DFT results

Calculations on Ca incorporated on the Si sublattice (Ca_{Si}) in zincblende SiC (charge +1, 3 unpaired electrons, no free-carrier scattering, 1e20 defects/cm³) with r²SCAN + T-matrix and Boltzmann transport (remark: this method missed its lab check on dopants that give free carriers; the defect's scattering is probably a little low; leaves out scattering by the defect's spin or reorientation; may not be converged in the phonon mesh) yield a κ_ph at T = 200 K of 195 W m⁻¹ K⁻¹, a κ_ph at T = 400 K of 137 W m⁻¹ K⁻¹ and a κ_ph at T = 600 K of 105 W m⁻¹ K⁻¹.